DFT results

crystal	space group	functional	result
BaLaSb	I4/mmm	r²SCAN+rVV10	distance between the nearest lanthanum and antimony atoms 3.43 angstrom; distance between the nearest barium and antimony atoms 3.61 angstrom
Li6UO6	R-3m	r²SCAN+SOC	valence-band spin splitting Δv 0.00 meV; α (VB spin splitting) 0.00 eV Å; spin-splitting energy ΔE (CB) 0.00 meV; spin-splitting parameter α of the conduction band 0.00 eV Å
Ca3ScSe4	Cmmm	DFT (r2SCAN)	enthalpy of formation -2.15 eV per atom
Mo2OCl8	C2/m	r²SCAN+U+rVV10 shifted to the HSE06 gap	static index of refraction (electronic only) 2.55; ε_inf 6.53; refractive index at 589 nm 2.40; Δn (long-wavelength limit) 0.622; Δn(589 nm) 1.873; direct absorption onset at α = 1 μm⁻¹ 1.15 eV
Cs2CdNp3S8	Cm	r²SCAN+rVV10	mean net atomic charge of Cs from Bader analysis 0.84 e; mean net atomic charge of Cd from Bader analysis 1.01 e; mean net atomic charge of Np from Bader analysis 2.05 e; mean net atomic charge of S from Bader analysis -1.11 e
Ca2AlOsO6	P21/c	hybrid DFT (HSE06)	theoretical minimum direct band gap 2.41 eV
Sr2Ca2Co3FeO12	Pm	hybrid DFT (HSE06)	theoretical spin-resolved band gap (one channel) 1.54 eV
ScCo2P2	P4/nmm	DFT (r2SCAN)	average imaginary part of the interband relative permittivity (800–2500 nm) 21